Calculated properties

HSE06 run on cubic boron monoarsenide (space group #216), vacant arsenic site, in its lowest form at each charge (remark: the same atoms are lower as another defect; not checked against measurements) finished: ε(+1/0) − E_VBM at ΔV/V = -1.5% (hydrostatic) = 0.843 eV, ε(+1/0) − E_VBM at ΔV/V = +1.5% (hydrostatic) = 0.871 eV, (+1/0) transition level above the valence band maximum under -2% biaxial (001) in-plane strain, for the lowest-energy orientation = 0.653 eV, (+1/0) transition level above the valence band maximum under +2% biaxial (001) in-plane strain, for the lowest-energy orientation = 0.655 eV, CTL (+1/0) from the valence band edge at -1% strain, [110] uniaxial loading, most favourable orientation = 0.755 eV, CTL (+1/0) from the valence band edge at +1% strain, [110] uniaxial loading, most favourable orientation = 0.775 eV
HSE06 run on 3C-carborundum (space group #216), chromium atom occupying a silicon lattice site, in its lowest form at each charge (remark: not checked against measurements) finished: ε(+1/0) − E_VBM at ΔV/V = -1.5% (hydrostatic) = 0.182 eV, ε(+1/0) − E_VBM at ΔV/V = +1.5% (hydrostatic) = 0.099 eV, (+1/0) transition level above the valence band maximum under -2% biaxial (001) in-plane strain, for the lowest-energy orientation = 0.171 eV, CTL (+1/0) from the valence band edge at -1% strain, [110] uniaxial loading, most favourable orientation = 0.101 eV, CTL (+1/0) from the valence band edge at +1% strain, [110] uniaxial loading, most favourable orientation = 0.086 eV
HSE06 run on InGaZnO4 (indium gallium zinc oxide) (space group #10), antisite zinc on the gallium sublattice, with its cations ordered, in its lowest form at each charge (remark: the supercell may bias an open shell's anisotropy; not checked against measurements) finished: ε(+1/0) − E_VBM at ΔV/V = -1.5% (hydrostatic) = 0.038 eV, ε(+1/0) − E_VBM at ΔV/V = +1.5% (hydrostatic) = 0.138 eV, Fermi level above E_V at which the stable charge state changes between +1 and 0, with -2% biaxial strain in the (001) plane = 0.123 eV, Fermi level above E_V at which the stable charge state changes between +1 and 0, with +2% biaxial strain in the (001) plane = 0.061 eV, defect level E(+1/0) − E_v, uniaxially stressed along [100] to -1% strain = 0.101 eV, defect level E(+1/0) − E_v, uniaxially stressed along [100] to +1% strain = 0.070 eV
HSE06 run on m-hafnium(IV) oxide, lanthanum atom occupying a hafnium lattice site, in its lowest form at each charge (remark: the supercell may bias an open shell's anisotropy; not checked against measurements) finished: ε(0/-1) − E_VBM at ΔV/V = -1.5% (hydrostatic) = 0.765 eV, ε(0/-1) − E_VBM at ΔV/V = +1.5% (hydrostatic) = 0.750 eV, Fermi level above E_V at which the stable charge state changes between 0 and -1, with -2% biaxial strain in the (001) plane = 0.856 eV, Fermi level above E_V at which the stable charge state changes between 0 and -1, with +2% biaxial strain in the (001) plane = 0.661 eV, defect level E(0/-1) − E_v, uniaxially stressed along [100] to -1% strain = 0.818 eV, defect level E(0/-1) − E_v, uniaxially stressed along [100] to +1% strain = 0.677 eV